Simulation summary

[HSE06 (relaxed in HSE06)] V_O(2H) in amorphous InGaZnO₄ obtained with a 3 K/ps quench (remark: a learned potential made the glass; not checked against measurements; in r2SCAN it would probably ionise first at some sites): standard deviation across sites of the lowest single-step barrier for H₂ formation from two metal-bound H atoms in charge state 0 = 0.29 eV
[r²SCAN] O-site F in amorphous In-Zn mixed oxide ([In]:[Zn] = 1:2) (remark: a learned potential made the glass; not checked against measurements; a lower hop is often missed; one hop doesn't show how mobile it is): site-to-site σ of the lowest single-hop barrier, F moving in charge state +1 = 0.66 eV
[r²SCAN] interstitial Cl in amorphous In-Ga-O with an In/Ga atomic ratio of 1/2 (remark: a learned potential made the glass; not checked against measurements; a lower hop is often missed; one hop doesn't show how mobile it is): site-to-site σ of the lowest single-hop barrier, Cl moving in charge state -1 = 0.53 eV
[HISS] F on O's site in amorphous In-Zn oxide (In:Zn = 5:1) (remark: a learned potential made the glass; not checked against measurements; a lower hop is often missed; one hop doesn't show how mobile it is; the sites that gave a value needn't be typical): site-to-site σ of the lowest single-hop barrier, F moving in charge state +1 = 0.62 eV
[HSE06 (relaxed in HSE06)] interstitial oxygen in amorphous indium gallium zinc oxide (In:Ga:Zn = 1:1:4) (remark: a learned potential made the glass; not checked against measurements; it may sooner change its charge at most sites; a lower hop is often missed): standard deviation over sites of the lowest single-hop barrier (charge 0, the O-O bond passes to another pair of O) = 0.34 eV
[r²SCAN] an O vacancy in amorphous In-Y oxide (In:Y = 5:1) (remark: a learned potential made the glass; not checked against measurements): standard deviation across sites of the minimum activation energy for a single vacancy jump, in the +2 charge state = 0.39 eV
[HSE] Cl on O's site in amorphous In-Ga-Zn oxide (In:Ga:Zn = 5:1:6) (remark: a learned potential made the glass; not checked against measurements; a lower hop is often missed; one hop doesn't show how mobile it is; the sites that gave a value needn't be typical): site-to-site σ of the lowest single-hop barrier, Cl moving in charge state +1 = 0.80 eV
[HSE06 (relaxed in HSE06)] substitutional H on an O site in amorphous indium scandium oxide (In/Sc = 5/1) (remark: a learned potential made the glass; not checked against measurements; in r2SCAN it would probably ionise first at some sites): standard deviation among sites of the lowest single-hop barrier for hydrogen hopping from a metal to a hydroxyl, charge state +1 = 0.29 eV
[HSE06 (relaxed in HSE06)] F on O's site in amorphous In-Ga-Zn oxide (In:Ga:Zn = 1:2:1) (remark: a learned potential made the glass; not checked against measurements; a lower hop is often missed; one hop doesn't show how mobile it is): site-to-site σ of the lowest single-hop barrier, F moving in charge state +1 = 0.41 eV
[HSE] interstitial oxygen in amorphous indium gallium zinc oxide (In:Ga:Zn = 3:1:2) (remark: a learned potential made the glass; not checked against measurements; it may sooner change its charge at some sites; a lower hop is often missed; the sites that gave a value needn't be typical): standard deviation over sites of the lowest single-hop barrier (charge -2, the spare oxide ion moves on) = 0.38 eV
[HSE06 (relaxed in HSE06)] interstitial F in amorphous In-Ga-Zn oxide (In:Ga:Zn = 2:1:3) (remark: a learned potential made the glass; not checked against measurements; a lower hop is often missed; one hop doesn't show how mobile it is): site-to-site σ of the lowest single-hop barrier, F moving in charge state -1 = 0.26 eV
[HSE] interstitial hydrogen in amorphous indium hafnium zinc oxide (In:Hf:Zn = 3:1:2) (remark: a learned potential made the glass; not checked against measurements): standard deviation over sites of the lowest single-hop barrier for proton transfer to another O, charge +1 = 0.24 eV
[HISS] interstitial hydrogen in amorphous indium tin zinc oxide (In:Sn:Zn = 3:1:2) (remark: a learned potential made the glass; not checked against measurements; in r2SCAN it would probably ionise first at some sites; a larger cell would probably lower r2SCAN's barrier at some sites): σ of the lowest single-hop Em over sites (H transfer from metal to metal, charge -1) = 0.63 eV
[HSE] interstitial oxygen in amorphous indium gallium zinc oxide (In:Ga:Zn = 2:1:2) (remark: a learned potential made the glass; not checked against measurements; it may sooner change its charge at most sites; a lower hop is often missed): standard deviation over sites of the lowest single-hop barrier (charge 0, the O-O bond passes to another pair of O) = 0.18 eV
[DD-PBE0] interstitial hydrogen in amorphous indium gallium tin oxide (In:Ga:Sn = 4:1:1) (remark: a learned potential made the glass; not checked against measurements; in r2SCAN it would probably ionise first at most sites): σ of the lowest single-hop Em over sites (H transfer from metal to metal, charge -1) = 0.40 eV